Crystal; Case; Functional; Remark; H–Ga bond length at the defect (64-site supercell, single k-point) [Å]
zinc-blende gallium phosphide; Te dopant on a P site adjacent to a H interstitial defect (Te(P)–H(i)), defect charge 0, point group C3v; HSE06 at r2SCAN's lattice; the cell may be too small; 1.629